DFT results

[DFT-PBEsol] TiCu₃ in P6₃/mmc: volume = 13 Å³/atom
[DFT-HSE06] CaCdPH(11-20) surface in P6₃mc, 6.3 Å thick: theoretical smallest direct gap = 2.143 eV
[DFT-PBEsol] Si₂CGe(1 1 0) surface in Fmm2, 13.0 Å thick: surface energy = 1.1 J/m2
[DFT-HSE06] Fe₃Co₂Pd(1 1 0) surface in P4/mmm, 5.8 Å thick (remark: doubtful): spin polarisation near the Fermi level = 3.94 %
[DFT-PBEsol] Sr₃RuFe₂O₉ in P-3m1, Ir_{Fe} defect, 1-in-6 replacement: density of states within about 0.4 eV of the Fermi level = 0.393 states/eV per atom, spin polarisation near the Fermi level = 11.17 %, net spin moment of the cell = 25.73 μB, largest spin moment on one atom = 3.305 μB
[mBEEF] Ta₂CN(1 1 0) surface in Cmc2₁, 4.1 Å thick: density of states within about 0.2 eV of the Fermi level = 0.656 states/eV per atom
[DFT-r2SCAN] NbW₄CrN₆ in P-6m2, v_{N}⁰ defect (next to 6 W), supercell of 48 atoms (remark: not the ground state; doubtful: the cells may differ in a second way, such as a distortion that only some of them made, so their differences needn't come from the stated change): density of states within about 0.4 eV of the Fermi level = 0.376 states/eV per atom, spin polarisation near the Fermi level = 2.76 %, net spin moment of the cell = 9.415 μB, largest spin moment on one atom = 2.202 μB
[vdW-DF-C09] AuAg3 in C2/m, neutral Ag vacancy (next to 8 Ag and 4 Au), 36-atom cell, Ag-rich (remark: doubtful: it includes the strain energy of another functional's geometry): formation energy = 1.3 eV